| Crystal | Symmetry | experiment | Theory | Remark | Enthalpy of formation [eV/atom] |
|---|---|---|---|---|---|
| orthorhombic TiGeTe<sub>4</sub> | Cmc2<sub>1</sub> | - | rVV10 | - | -0.33 |
| Sc2Al4As5Se | C2 | - | HSE06 hybrid DFT | - | -0.73 |
| monoclinic Sn<sub>4</sub>SeS<sub>3</sub>C<sub>4</sub>N<sub>4</sub>F<sub>4</sub> | Pm | - | r2SCAN+rVV10 | - | -0.68 |
| CsCl-type YAl | - | - | r2SCAN meta-GGA | doubtful: it includes the strain energy of another functional's geometry | -0.45 |
| hexagonal AlCu<sub>3</sub>Ca<sub>2</sub> | P6<sub>3</sub>/mmc | - | DFT-LDA | doubtful: it includes the strain energy of another functional's geometry | -0.19 |
| orthorhombic Ni<sub>3</sub>MnTe<sub>2</sub>Se<sub>2</sub> | Cmm2 | - | r2SCAN meta-GGA | - | -0.24 |
| tetragonal Pt<sub>3</sub>RhLa<sub>2</sub>Si<sub>4</sub> | P-4m2 | - | HSE06 hybrid DFT | - | -1.27 |
| monoclinic WMoSr<sub>2</sub>O<sub>6</sub> | C2/m | - | DFT-LDA | doubtful: it includes the strain energy of another functional's geometry | -2.95 |
| Zr2SnTiTe8 | C2/m | - | rev-vdW-DF2 | - | -0.60 |
| monoclinic Pd<sub>4</sub>PtTa<sub>2</sub> | C2/m | - | r2SCAN+rVV10+SOC | doubtful: it includes the strain energy of another functional's geometry | -0.52 |
| tetragonal GaNi<sub>2</sub>La<sub>2</sub> | P4/mbm | - | GGA-PBEsol | - | -0.43 |
| monoclinic strontium metavanadate | C2/m | - | HSE06 hybrid DFT | doubtful: it includes the strain energy of another functional's geometry | -2.67 |
| cubic GaNiFeMn | F-43m | - | TM | doubtful: it includes the strain energy of another functional's geometry | -0.25 |
| orthorhombic NiLa<sub>3</sub> | Pnma | formation enthalpy -52.1 kJ/mol | r2SCAN meta-GGA | - | -0.18 |
| ZrVSnSe6 | Cm | - | rVV10 | - | -0.69 |
| Mn3Co7 | P4/mmm | - | GGA-PBEsol | not the ground state; doubtful | 0.01 |